Simulation summary

crystal, space group, case, method, remark, result, experimental value
Ca2RhIn3, P6_3/mmc, "neutral In_i defect, 36-atom simulation cell", BEEF-vdW, -, density of electronic states g(E) within roughly 0.4 eV on either side of the Fermi level 0.453 states/eV per atom, -
HfVO4, P2/c, "neutral Va_O defect (4-fold site), 24-atom simulation cell", HSE06, doubtful, theoretical largest energy gap near the Fermi level 0.911 eV, -
BaInTaO5, -, "film with its surfaces parallel to the (110) planes, thickness ≈ 11 Å, indices referred to the ordered cell, Ra substituted for the outermost Ba", HISS, -, theoretical minimum direct energy gap 4.973 eV, -
Ce4Rh12Si, Im-3m, "neutral Si_Rh defect (12-fold site), 34-atom simulation cell", MVS, -, density of electronic states g(E) within roughly 0.4 eV on either side of the Fermi level 0.816 states/eV per atom, -
Ca2Pd4Ga3Sn, P-4m2, "neutral Va_Ga defect (4-fold site), supercell size: 30 atoms, reference: pure elements", PBEsol, -, defect formation energy 1.46 eV, -
Ru3Ir2Co, P-3m1, "(10-10) face, 6.9 Å slab", LDA, -, electron work function 4.83 eV, -
SrCa3Cu4, P3m1, -, HSE06, -, theoretical band gap 0.00 eV, -
Ga2Se3, C2/m, "neutral Se_i defect, Ga-rich environment, 30 atoms per supercell", r2SCAN+D4, -, defect formation energy 2.01 eV, -
Mn2Ga2Si, P-3m1, -, HSE06, -, theoretical band gap 0.00 eV, -
MgCo3Al2, P4/mmm, "(110) face, 8.1 Å slab", LDA, -, electron work function 4.42 eV, -
VIr3In2, P4/mmm, "(110) face, 6.2 Å slab", PBEsol, -, theoretical band gap 0.00 eV, -
RbCrCl3, C2/c, "(100) face, 12.0 Å slab", HSEsol, not the ground state; doubtful: it includes the strain energy of another functional's geometry, γ_surf 0.12 J/m², -
1T-TaS2, P-3m1, "I_S defect, I doping level: 12.5%", TASK, -, density of electronic states g(E) within roughly 0.4 eV on either side of the Fermi level 0.474 states/eV per atom, -
Ba2SiO2S2, P2_1/m, "As_S defect (5-fold site), 1/8 substitution", HSE06, -, lattice parameter a 6.621 Å; b lattice parameter 6.157 Å; lattice parameter c 8.122 Å; ⟨dNN⟩ at the dopant site 2.317 Å; relative variation of the volume per atom 1.042 %, -
Ti2Pt9Zn, P4/mmm, "neutral Va_Ti defect, 24-atom simulation cell", r²SCAN, -, density of electronic states g(E) within roughly 0.4 eV on either side of the Fermi level 0.680 states/eV per atom, -
Ti3W2Zn, P4/mmm, "(110) surface, 9.0 Å film", r²SCAN, -, density of electronic states g(E) within roughly 0.2 eV on either side of the Fermi level 1.235 states/eV per atom, -
Zr4C3P, R-3m, "neutral Va_Zr defect (3-fold site), supercell size: 32 atoms, reference: pure elements", PBEsol, -, defect formation energy 6.82 eV, -
Ba4TeI4, C2/m, "(110) surface, 9.2 Å film", HISS+SOC, doubtful: this k-mesh is coarse for a metal, ionisation energy 2.71 eV, -
Ba2AlNbO6, P4/mmm, "neutral H_i defect, 30-atom simulation cell", HSE06, -, theoretical largest energy gap near the Fermi level 2.200 eV; theoretical ε(lowest unoccupied) − ε(highest occupied) 0.000 eV, -
PdNiF2, R-3m, "(11-20) surface, 5.7 Å film", BLYP, doubtful: it includes the strain energy of another functional's geometry, γ_surf 0.46 J/m², -
Heusler Rh2CuSn, -, "(110) face, 6.5 Å slab", HSE06, -, density of electronic states g(E) within roughly 0.2 eV on either side of the Fermi level 0.422 states/eV per atom, -
Mg5Zn2In, Fmmm, "neutral Mg_i defect, 32-atom simulation cell", PBEsol, -, density of electronic states g(E) within roughly 0.4 eV on either side of the Fermi level 0.389 states/eV per atom, -
γ''-FeN, -, -, r²SCAN, -, lattice parameter a 4.208 Å; density 6.227 g/cm3; average nearest-neighbor distance ⟨dNN⟩ 1.822 Å; average bond length from Fe to its 4 closest atoms 1.822 Å, "a = 4.33 Å (γ″, zincblende)"
Ti2Ta2Zn, Fmmm, "(100) face, 3.5 Å slab", HSE06, -, theoretical band gap 0.00 eV, -